DFT results

| Crystal | Space group | Theory | Remark | Heat of formation [eV per atom] |
|---|---|---|---|---|
| RuPd<sub>3</sub>Pt<sub>2</sub>Si<sub>3</sub> | Amm2 | PET-OMat-S (machine-learned potential) | - | -0.63 |
| TaAu<sub>2</sub> | Immm | RPA@r²SCAN | doubtful: it includes the strain energy of another functional's geometry | -0.05 |
| V<sub>2</sub>NbIr<sub>3</sub> | P4/mmm | RPA@PBEsol | doubtful: it includes the strain energy of another functional's geometry | -0.55 |
| HgAsP | R3m | DFT-HSE06 | doubtful: it relaxed to a cell whose proportions differ from the given one's by over 8% | 0.03 |
| HfPd2Co | P4/mmm | DFT-PBEsol | - | -0.61 |
| Ge<sub>3</sub>SeTe<sub>2</sub> | I4/mmm | DFT-PBEsol | - | -0.12 |
| C5H4N2Se2 | P21/m | r²SCAN+rVV10 | - | 0.10 |
| YAgGa | C2/m | DFT-PBEsol | - | -0.55 |
| Ba<sub>3</sub>HfZr<sub>2</sub>As<sub>6</sub> | C2/m | DFT-HSE06 | - | -1.27 |
| V2FeCo3 | C2 | PET-OMat-S (machine-learned potential) | - | -0.05 |
| Pb<sub>2</sub>HfTiO<sub>6</sub> | P4/mmm | MACE-MPA-0 (machine-learned potential) | - | -2.56 |
| In<sub>5</sub>GaN<sub>5</sub>As | P3m1 | PET-OMAD-S (machine-learned potential) | - | 0.01 |
| AgH<sub>4</sub>C<sub>2</sub>N<sub>3</sub>S<sub>2</sub> | P2<sub>1</sub>/c | r²SCAN+D3(BJ) | - | -0.15 |
| Mo<sub>5</sub>Ru<sub>3</sub>Ni<sub>2</sub> | Cm | DFT-PBEsol | - | 0.10 |
| K<sub>5</sub>Br<sub>4</sub>I | C2/m | DFT (LDA) | doubtful: it includes the strain energy of another functional's geometry | -1.92 |
| Nb<sub>3</sub>Co<sub>4</sub>Al | P4/mmm | DFT (LDA) | doubtful: it includes the strain energy of another functional's geometry | -0.31 |